Computed values

compound  space group  theory  volume [Å³/atom]
CsRb14Tl27  P-62m  DFT (r2SCAN)  40.1
Sc$_{3}$CrS$_{6}$  #148  DFT (r2SCAN)  20.2
V$_{5}$CrAl$_{2}$  #139  DFT (r2SCAN)  13.6
Mg$_{2}$Al  #189  DFT (r2SCAN)  20.3
CrGeOS  Cm  DFT (r2SCAN)  17.6
TaPd2Au  Pmmm  DFT (r2SCAN)  16.0
Sr$_{2}$Rh$_{5}$Bi$_{4}$  #69  DFT (r2SCAN)  23.8
K$_{2}$YIO$_{6}$  #225  DFT (r2SCAN)  13.9
Sc$_{5}$Co$_{2}$Cu  #140  DFT (r2SCAN)  18.3
Cs$_{2}$AgMnS$_{4}$  #70  r2SCAN+rVV10  29.3
Mn5Cr4O12  P-1  r2SCAN+U  10.9
TiMo$_{2}$Se$_{4}$S$_{2}$  #156  r2SCAN+rVV10  20.7